Simulation summary

formula, space group, case, theory, remark, result, experiment
Cs2GeBr6, Fm-3m, -, PET-OMAD-S+D3(BJ) (machine-learned potential), -, average volume per atom 30.5 A^3/atom, -
chalcopyrite GaCuSe₂, I4̄2d, "(110) slab, 4.0 Å slab", HSEsol, -, calculated min. direct gap 2.810 eV, "bulk GaCuSe2 (chalcopyrite, I-42d): band gap 1.67 eV"
monoclinic In₂Li₂STe₃, C2, -, RS-DDH, -, calculated largest gap near EF 2.459 eV; calculated HOMO-LUMO gap 2.459 eV, -
tetragonal NiCo₇Fe₈, I4/mmm, "neutral V_Co (site 2 of 4), calculated in a cell of 32 atoms", DFT (r2SCAN), -, DOS within ~0.4 eV of EF 0.551 states/eV per atom; spin polarization near the Fermi level -51.61 %; total spin moment per cell 73.61 μB; maximum local spin moment 3.173 μB, -
ReMoTiS₆, -, "neutral Mo_S (next to 1 Re and 2 Ti) in a sheet, calculated in a cell of 27 atoms", hybrid DFT (HSE06), -, DOS within ~0.4 eV of EF 0.101 states/eV per atom, -
trigonal Sn₂GeBr₆, P3̄1m, -, DFT (LDA), -, harmonic average of the effective mass of holes over crystal directions 0.579 m_e, -
monoclinic Bi₃SbTe₆, P2₁/m, -, HISS, -, calculated min. direct gap 1.138 eV; harmonic average of the effective mass of holes over crystal directions 0.472 m_e, -
cubic Ta₄BaLi₃O₁₂, Im3̄, -, DFT (r2SCAN), "doubtful: the average over energy may be far from the value at the Fermi level itself, and can even change the other way", DOS within ~0.4 eV of EF 0.139 states/eV per atom, -